Formula  Case  Theory  Remark  Wave number (harmonic) [cm⁻¹]
α-cristobalite SiO2(101) with 4.9 single silanols per nm²  band of the Si-O stretch of OH bonded to Hf and Si (one mode per cell) at the reacting site after the step O-H* + HfBr4 → O-HfBr3* + HBr, 1.6 nm² cell  rev-vdW-DF2  such values missed their lab check in r2SCAN+rVV10; the product may have lower forms; less sure, as it couples to atoms that were held  795